α-cristobalite SiO2(101) slab terminated by 2.4 Me3SiO and 2.4 OH groups per nm² of surface, C atom (in a molecule with no bond to the surface; bonded to 2 O and C) of intact adsorbed acetic acid, adsorbed at an areal density of 0.61/nm² / PBEsol ΔSCF on r2SCAN+rVV10 geometries (remark: its lab check passed, but had no case like this; one of several forms of this termination; at best metastable, as a reacted form is lower; less sure, as electrons probably drifted into a level that the hole pulls down) / C 1s BE (vs. E_vac of the adsorbate-free surface, one-point calibration to experiment): 294.06 eV